{"compound": "bare Ge(100) in the p(2×2) buckled-dimer reconstruction", "system": "surface Ge atom (bonded to 3 Ge, and to O of the adsorbate; 0.6 Å below the adsorbate-free surface's top heavy atom) beside intact adsorbed HCOOH, coverage 0.78 per nm²", "method": "HSE06 ΔSCF on r2SCAN+rVV10 geometries", "remark": "a 3p hole stands in for the 3d one", "Ge 3d5/2 XPS binding energy referred to the vacuum level of the surface before adsorption and calibrated to a single measured peak [eV]": 34.37, "ΔBE(Ge 3d5/2) vs. the substrate peak [eV]": 0.55}